Formula	Space group	System	Method	Remark	Result
OH-covered Cu2O(100) (5.6 bridging OH per nm²), a model for native Cu oxide	-	reaction O-[C4H12NSi]* + Hf(NMe2)4 → O-Hf(NMe2)3* + [C4H12NSi]NMe2 (Hf(NMe2)4 = tetrakis(dimethylamido)hafnium) at a full inhibitor layer of bis(dimethylamino)dimethylsilane (bound by SiMe2(NMe2)2 + H* → SiC4H12N* + C2H7N; 1.4 per nm²), surface cell area 1.43 nm², p = 10 Pa	transition-state theory on rev-vdW-DF2//r²SCAN+rVV10	not checked against measurements; a higher saddle may lie on the way; an unconfirmed saddle; other bonds change too; with estimated vibrations	log10 of the rate constant of the reaction from the adsorbed state in s⁻¹ (250 °C) -7.2
3C-SiC (F-43m) with Te on 6.25% of the Si sites (3.0×10²¹ cm⁻³)	-	periodic array of neutral dopants, at the undoped r2SCAN lattice, no spin-orbit coupling	HSE06 on r²SCAN geometries	this method missed its lab check	theoretical change in the band gap on doping (between the host-like band edges) -0.282 eV
acid dissociation [NbO(H2PO4)(OH)2(H2O)2] ⇌ [NbO(HPO4)(OH)2(H2O)]⁻ + H2O + H⁺ in aqueous solution	-	ligand, in any protonation state: phosphate	DLPNO-CCSD(T)/CBS//B3LYP-D4 plus ωB97M-V/SMD solvation with no outer waters and a literature proton hydration energy	the same calculation in ωB97M-V/SMD missed its lab check; the method's mean absolute error on like measurements is 4.4 log units	pKa at 25 °C 0.6
amorphous InGaZnO4	-	O atom (neighbours Ga at 1.91 Å (which has 4 O), Ga at 1.96 Å (5 O), Ga at 1.97 Å (3 O), In at 2.47 Å (6 O); 3.25 Å from the defect) at an O vacancy (charge 0; the missing O was bonded to 1 Ga and 3 Zn; nearest metals Ga at 1.5 Å, Zn at 1.5 Å, Zn at 2.6 Å, Zn at 2.7 Å and Ga at 3.6 Å)	r²SCAN with half a core hole	such values missed their lab check; a learned potential made the glass	shift of the onset of the O K-edge absorption (relative to the same atom without the defect) -0.27 eV; shift of the centroid of the O K-edge absorption (relative to the same atom without the defect) -0.14 eV
amorphous In-Ga-Zn oxide (In:Ga:Zn = 1:3:2)	-	In atom (bonded to 5 O and 1 H; to 5 O without the defect; 1.98 Å from the defect) at an O vacancy holding one H (charge -1; as H on metal; the missing O was bonded to 2 In, 1 Ga and 1 Zn; nearest metals In at 2.0 Å, In at 2.2 Å, Ga at 2.2 Å, Zn at 2.3 Å and Ga at 3.5 Å)	HSE06 on r²SCAN geometries	such values missed their lab check, which had only other elements; a learned potential made the glass; metals trap two of the electrons, and in HSE06 such forms are almost never as stable as charge +1	quadrupole coupling C_Q of ¹¹⁵In 121 MHz
Si(100)-(2×1):H with H–Si–Si–H dimers	-	O atom (in C3H6O2; bonded to C, and to Si of the surface) of reacted EtCOOH (inserted into a surface Si-Si bond), adsorbed at a surface density of 0.85 × 10¹⁴ per cm²	r²SCAN+rVV10	other products may be lower	bond length O-C 1.41 Å; bond length O-Si (to the surface) 1.66 Å; height above the adsorbate-free surface's top heavy atom 1.2 Å
a-HfSiO4	-	reaction Si-O + H2 → Si-H + H-O of one molecule with one Si-O bond, before reaction, molecule next to a 1.61 Å scissile bond chosen as representative, where the attacked silicon has 4 O ligands and the leaving oxygen binds 2 Si at 136° to the bond	r²SCAN+rVV10	a learned potential made the glass	Bader charge of the attacked Si 3.23 e; Bader charge of the leaving O -1.63 e; Bader charge of the molecule's attacking H 0.03 e; Bader charge of the transferred H -0.03 e
amorphous SiO2 surface with an OH density of 4.1 nm⁻²	-	reaction O-H* + Ru(EtCp)(dmpd) → O-Ru(EtCp)* + Hdmpd (Ru(EtCp)(dmpd) = (2,4-dimethylpentadienyl)(ethylcyclopentadienyl)ruthenium) at a full inhibitor layer of (dimethylamino)trimethylsilane (bound by SiMe3(NMe2) + H* → SiC3H9* + C2H7N; 2.8 per nm²), less one molecule per cell,, surface cell area 1.45 nm², p = 10 Pa	transition-state theory on HSE06-D3(BJ)//r²SCAN+rVV10	not checked against measurements; one patch of a glass that a learned potential made; the slab has a lower form; with estimated vibrations	Arrhenius activation energy of desorption of the gaseous product (250 °C) 0.94 eV; log10 of the rate constant of desorption of the gaseous product in s⁻¹ (250 °C) 10.6
aqueous half-reaction [SeO4]²⁻ + 2 H⁺ + 2 e⁻ ⇌ [SeO3]²⁻ + H2O	-	-	DLPNO-CCSD(T)/CBS//B3LYP-D4 plus ωB97M-V/SMD solvation with no outer waters	the same calculation in ωB97M-V/SMD missed its lab check; the method's mean absolute error on like measurements is 0.29 V	standard reduction potential vs SHE 0.70 V
amorphous In-Ga-Zn-O (In:Ga:Zn = 4:2:3)	-	In atom (bonded to 5 O; 3.79 Å from the defect) at an O vacancy (charge 0; the missing O was bonded to 4 In; nearest metals In at 2.2 Å, In at 2.2 Å, In at 2.4 Å, In at 2.4 Å and In at 3.1 Å)	r2SCAN meta-GGA	not checked against measurements; a learned potential made the glass; with the core hole its sign may differ	initial-state In 1s binding-energy shift (relative to its element's mean in the defect-free film) 0.15 eV; initial-state In 1s binding-energy shift (relative to the same atom without the defect) -0.02 eV
N substituting for O, with H added, near the a-Al2O3/a-InGaZnO4 interface	-	within non-crystalline InGaZnO4, 2.7 Å from interface no. 2	r2SCAN meta-GGA	one site in one model; includes a wider rearrangement of the stack; an unsure charge correction; its depth differs with its charge; not checked against measurements	passivation reaction energy (negative if exothermic) exchanging atoms with H2 molecules (Fermi level at mid-gap of amorphous InGaZnO4) -1.83 eV
bare W(110)	-	MoCl5 adsorbed on a full inhibitor layer of 3-hexyne (bound by hexyne → C6H9* + ½ H2; 3.4 per nm²), 1.48 nm² cell	r²SCAN+rVV10	the adsorbed precursor is ionized, so this holds only at about one per cell	shortest distance from the molecule's Cl to an inhibitor's H 2.76 Å; height of the precursor's Mo above the undisturbed layer's top heavy atom 2.7 Å; net Bader charge of the adsorbed molecule -0.69 e
Mo(110) with 0.9×10¹⁴ O/cm² on its terrace	-	etch step *MoO + *O → MoO2(g) (the Mo is an adatom, and takes O from the terrace), periodic surface cell, 1.12 nm² in area	RPBE//r²SCAN+rVV10	not checked against measurements; other bonds change too; the open-shell product is less sure	desorption energy of the gaseous product (from its lowest adsorbed form found) 4.78 eV
bare TiN(100)	-	bis(ethylcyclopentadienyl)ruthenium adsorbed on a full inhibitor layer of ethanol (bound by EtOH → C2H5O* + ½ H2; 6.7 per nm²), 1.78 nm² cell, gas at 10 Pa	transition-state theory on optB88-vdW//r²SCAN+rVV10	not checked against measurements; with estimated vibrations	log10 of the equilibrium fractional coverage by the intact molecule, ignoring reactions (250 °C) -7.3
In–P bond cleavage in InCl2(H2O)-PH2 (a cluster model of InP) by OH⁻ in aqueous solution	-	hydrolytic pathway, 1 M etchant, 3 added explicit waters	ωB97M-V/SMD//B3LYP-D4	this method missed its lab check; the metal has fewer neighbors than in many solids, so may react far more easily than its film; the metal may hold too few waters; ωB97M-V's barriers on metals are below measured ones	gas-phase electronic part of the Gibbs energy barrier at 25 °C 163.1 kJ/mol; continuum solvation part of the Gibbs energy barrier at 25 °C -53.7 kJ/mol; zero-point part of the Gibbs energy barrier at 25 °C -12.2 kJ/mol; thermal enthalpy part of the Gibbs energy barrier at 25 °C -3.7 kJ/mol; entropic (-TΔS) part of the Gibbs energy barrier at 25 °C 8.2 kJ/mol
reaction AlCl3* → AlCl2* + Cl* on Al/Ni-terminated NiAl(110) precovered with 7.5 Cl per nm²	-	slab area 0.94 × 10⁻¹⁴ cm² per cell	optB88-vdW//rev-vdW-DF2	the same calculation in rev-vdW-DF2 missed its lab check on clean surfaces' barriers; the barrier may be too high, as the path starts above the reactants' lowest state; the saddle has no imaginary mode on a rigid slab; any barrier to entering the layer is left out	energy of the transition state relative to the gas-phase reactant 0.35 eV
adsorbate-free Rh (111) facet	-	surface Rh atom (bonded to 9 Rh, and to O and Ru of the adsorbate; 0.1 Å above the adsorbate-free surface's top heavy atom) beside reacted RuO4 (split into O3Ru (on Rh) and O (on Rh)), adsorbed at a surface density of 1.01 × 10¹⁴ per cm²	r²SCAN on r²SCAN+rVV10 geometries	other products may be lower	Bader charge of Rh (ground state) 0.18 e; Bader charge of Rh (with the core hole, counting its charge) 0.04 e
Pt(111) with 5.6 Cl per nm² on its terrace	-	etch step *PtCl3 + *Cl → PtCl4(g) (the Pt is an adatom, and takes Cl from the terrace), 1.07 nm² cell	RPBE//r²SCAN+rVV10	not checked against measurements; a higher saddle may lie on the way; its electronic state is in doubt; the open-shell product is less sure	overall barrier (largest rise from any state to a later one, desorption included) 1.73 eV
bare (0001) face of ruthenium	-	MoO2Cl2 adsorbed on a full inhibitor layer of trimethoxy(propyl)silane (bound by Si(nPr)(OMe)3 → SiC6H15O3* + ½ H2; 1.9 per nm²), surface cell area 1.57 nm², p = 10 Pa	transition-state theory on optB88-vdW//r²SCAN+rVV10	not checked against measurements; it binds more strongly between the inhibitors; the adsorbed precursor is ionized, so this holds only at about one per cell; with estimated vibrations	log10 of the equilibrium fractional coverage by the intact molecule, ignoring reactions (400 °C) -5.7
Cu_Si substitution at the Σ11 (113)[1-10] STGB in CaF2-type CoSi2	-	1.07 at/nm² of solute	LAK + Landauer transport	the same calculation in r2SCAN missed its lab check on pure metals' clean boundaries; may not be converged	specific resistance added to the clean boundary's -0.26 fΩ m²; specific resistance 1.81 fΩ m²; mean electron reflection probability 58.9 %; Landauer conductance per area 0.3262 ×10¹⁵ S/m²
c-boron nitride	-	O replacing N (ON), q = +1, defect density 1×10²⁰ cm⁻³, without phonon-carrier scattering	HSE06 (partly with r²SCAN force constants) + T-matrix and Boltzmann transport	the same calculation in r2SCAN missed its lab check on dopants that give free carriers; the defect's scattering is probably a little low	reduction of the lattice thermal conductivity at 300 K 19 %; added thermal resistivity at 300 K 0.27 m K/kW
gas-phase ion-pair formation e⁻ + Si(NMe2)(OH) → Si(OH)⁺ + NMe2⁻ + e⁻	-	-	PBE0-D3(BJ)//ωB97X-D3(BJ)	not checked against measurements	thermochemical threshold energy at 0 K 10.23 eV
the gas-phase ion-pair formation e⁻ + Ge(hmds) → Ge⁻ + hmds⁺ (rearranged) + e⁻	-	hmds: bis(trimethylsilyl)amido	ωB97M-V//ωB97X-D3(BJ)	not checked against measurements	thermochemical threshold energy at 0 K 8.14 eV
FE o-phase HfO2 (Pca2_1) containing substitutional Al (12.5% of cations, filling adjacent bc cation planes in turn) and compensating O vacancies (3.12% of O sites)	-	zero stress, Hf28Al4O62 supercell, homogeneous switching with the polar and spacer layers exchanging roles	DFT (PBEsol)	the same calculation in r2SCAN+rVV10 missed its lab check; real films switch at far lower fields	intrinsic coercive field from the path's steepest slope (forward) 10.0 MV/cm; intrinsic coercive field from the path's steepest slope (backward) 6.1 MV/cm
Al in place of one Ti atom in the top plane of the Si/Ti-terminated C54-TiSi2(131) surface	-	lattice parameters a < b < c	rev-vdW-DF2	-	height of Al above the clean surface's top atoms -0.29 Å; displacement of Al from the lattice site 0.25 Å; distance from Al to the nearest Si 2.57 Å; distance from Al to the nearest Ti 2.93 Å; Bader charge of Al 1.24 e; largest displacement of a host atom 0.22 Å
PtAl2	Fm-3m	interstitial Pt	PBEsol + defect scattering theory	not checked against measurements; spin-orbit coupling would change it	residual resistivity in the dilute limit 4.24 μΩ cm per at.%
substitutional tin on an tantalum site in a-Ta36Si14N50	-	unweighted average over sites	PBEsol on r²SCAN geometries	not checked against measurements; a learned potential made the glass; some hops don't start from their lowest state; some hops end in hardly any well; the glass settled further at some sites; only 1 site gave a value; sites were chosen for an easy hop of the host's atom	barrier to hop into a neighbouring Ta vacancy 0.41 eV; activation energy of the vacancy hop relative to Ta's own (barrier difference less binding) -1.59 eV
a-Si3N4 surface bearing 4.3 NH2 groups and 4.3 NH groups per nm²	-	reaction CH3O3S* + H2 → MeSO3H + H* at a full inhibitor layer of methanesulfonic acid (bound by MeSO3H + NH2* → CH3SO3* + NH3; 3.4 per nm²), 1.16 nm² of surface per supercell	r²SCAN+rVV10	this method missed its lab check on layers' densities and losses; its edge-sharing tetrahedra may be unusually reactive; one patch of a glass that a learned potential made; the slab has a lower form	activation barrier (from the adsorbed state) 2.11 eV; transition-state energy (relative to the separated reactants) 2.05 eV; reaction energy (from the separated reactants to the adsorbed products) 0.97 eV; reaction energy (from the separated reactants to the separated products) 1.62 eV; desorption energy of the gaseous product 0.66 eV
gaseous GaH2(PH3)	-	name: dihydrido(phosphine)gallium	ωB97M-V//ωB97X-D3(BJ)	-	change in the cation's energy on relaxing from the neutral's geometry -0.85 eV; change in the anion's energy on relaxing from the neutral's geometry -0.47 eV
CH3CH2CH2CH3 adsorbed on Ir(211)	-	-	rev-vdW-DF2	this method missed its lab check on binding energies	harmonic free energy of adsorption at 10 Pa (200 °C) 0.40 eV; harmonic free energy of adsorption at 10 Pa (300 °C) 0.63 eV; harmonic free energy of adsorption at 10 Pa (400 °C) 0.86 eV
gas-phase ligand exchange Pt(MeCp)(CH3)3 + Al(CH3)2Cl → Pt(MeCp)(CH3)2Cl + Al(CH3)3	-	-	transition-state theory with Eckart tunneling on r²SCAN-D4//ωB97X-D3(BJ)	not checked against measurements	log10 of the rate constant in cm³ molecule⁻¹ s⁻¹ (100 °C, high-pressure limit) -25.9; log10 of the rate constant in cm³ molecule⁻¹ s⁻¹ (200 °C, high-pressure limit) -23.8; log10 of the rate constant in cm³ molecule⁻¹ s⁻¹ (300 °C, high-pressure limit) -22.4; log10 of the rate constant in cm³ molecule⁻¹ s⁻¹ (400 °C, high-pressure limit) -21.4
SiFI bound to the silicon-terminated (10-11) face of hexagonal-phase MoSi2	-	-	RPBE//rev-vdW-DF2	the same calculation in rev-vdW-DF2 missed its lab check; the surface itself rearranges	formation energy (against HF(g), SiH4(g), HI(g) and H2(g)) -1.99 eV